Calculated properties

1. BBa2GeNPt (Imm2): r2SCAN+rVV10 heat of formation -0.95 eV/atom
2. BiInNa2Te4 (R-3m): r2SCAN+rVV10 shear modulus of elasticity 20 GPa, Young's modulus 49 GPa
3. (0001) Ca2Fe10O17 surface (P321): r2SCAN+U E_surf 2.25 J m⁻²
4. Pt7Sc (I4/mmm): DFT-r2SCAN density 18.83 g/cc, formation energy with respect to competing phases 7 meV per atom, cohesive energy 6.04 eV/atom, N(EF) 0.95 per eV per atom
5. NaTe4Y2 (R-3m): r2SCAN+rVV10 heat of formation -1.39 eV/atom
6. MgN2Ti (R-3m): DFT-PBEsol B0 213 GPa
7. η-NNi2Ti4: DFT-r2SCAN heat of formation -0.89 eV/atom
8. Au6CuIn2 (P-62m): DFT-PBEsol net spin moment 0.00 μ_B/atom